First-principles data

Nb2N (P-31m), Zn on N's site, the lowest of the inequivalent sites; r2SCAN meta-GGA; QTAIM atomic charge q(Zn) -1.22 e; magnetic moment on the Zn atom 0 μ_B; Ω_rel 14.9 Å³; shortest Zn-Nb interatomic distance 2.41 Å
TaN(100) (cubic, clean, distorted), Zn atom (bonded to 2 C, and to N and 2 Ta of the surface) of intact adsorbed ZnEt2, coverage 0.65 per nm²; r²SCAN on r²SCAN+rVV10 geometries (remark: the thin slab distorts; the surface is metastable, as it has a lower form); Zn Bader charge (ground state) 0.80 e; q_Bader(Zn) with the core hole (hole charge included) 1.16 e; screening electrons gained by the adsorbate with the core hole (Bader count, which overstates charge transfer) 0.59
clean (10-10) surface of wurtzite ZnO, surface Zn atom (bonded to 3 O, and to C of the adsorbate; 0.3 Å above the adsorbate-free surface's top heavy atom) beside the adsorbed product of the step AlMe2(OiPr) → AlMe(OiPr)* + Me*, coverage 0.75 per nm²; r²SCAN on r²SCAN+rVV10 geometries (remark: the product may have lower forms); Zn Bader charge (ground state) 1.07 e; q_Bader(Zn) with the core hole (hole charge included) 1.65 e
zinc(II) selenide, Sn at the Zn position (Sn_Zn), charge 0, atom: Zn with 4 Se at 2.44 to 2.46 Å, 4.1 Å from the defect; r2SCAN meta-GGA; net Bader charge on Zn in the ground state 0.80 e; Zn Bader charge variation ΔQ with respect to the perfect lattice 0.00 e